Computed values

Crystal & Space group & Theory & Result \\
\hline
La2SnS4 & I-42d, no. 122 & HSE06 & calculated minimum vertical gap between the valence and conduction bands 2.65 eV \\
BaYFe2O5 & P4/mmm, no. 123 & PBE & ρ_calc 5.99 g/cm3; E_hull (compound itself excluded from the hull) 86 meV per atom; energy of cohesion 5.70 eV atom⁻¹; D(EF) 0.56 per eV per atom \\
Fe4CuP & P-3m1, no. 164 & r2SCAN & E_form -0.01 eV atom⁻¹ \\
Li2C2O4 & P2_1/c, no. 14 & r2SCAN & ρ_calc 2.20 g/cm3; E_hull (compound itself excluded from the hull) 59 meV per atom; energy of cohesion 5.43 eV atom⁻¹ \\